GGA-PBEsol gives ZnAg2La (space group R-3m, No. 166) a lowest zone-center optical phonon frequency (negative if imaginary) of 33.64 cm-1. r²SCAN gives TiHfGe2Se8 (space group I-4, No. 82) a D(E) averaged from about 0.4 eV below to about 0.4 eV above EF of 0.266 states/eV per atom and a mixing energy relative to HfGeSe4 and TiGeSe4 in the I41/a structure of 3.300 meV/atom. GFN1-xTB (tight binding) gives Ge7Si2C3 (space group Cm, No. 8) a D(E) averaged from about 0.4 eV below to about 0.4 eV above EF of 0.058 states/eV per atom. AM05 predicts that a Sn dopant on a Sc site in B1 scandium monosulphide (1 out of 16) (remark: doubtful: it includes the strain energy of another functional's geometry) has an energy of substitution of 4.20 eV.